First-principles data

Crystal	Space group	Case	Functional	Remark	Axial ⁹¹Zr hyperfine coupling b (A∥ = a + 2b) [MHz]
monoclinic ZrO2	P21/c, no. 14	complex of Hf replacing Zr and Ta replacing Zr, charge 0, spin 1/2, about C1 symmetry, nucleus: Zr with 7 O at 2.05 to 2.29 Å, 3.44 Å from the atom with the most spin	PBEsol on HSE06 geometries	hardly checked against measurements for such a metal; the isotropic part lacks core polarization	0.89
HfZrO4	Pc	La on Zr's site next to W on Hf's site, polar orthorhombic phase, Hf and Zr in alternate (001) planes, charge -2, spin 3/2, about C1 symmetry, nucleus: Zr with 7 O at 2.05 to 2.25 Å, 3.38 Å from the atom with the most spin	r2SCAN on HSE06 geometries	hardly checked against measurements for such a metal; the isotropic part lacks core polarization; in a test radical the isotropic part was over 25% off the all-electron value	0.27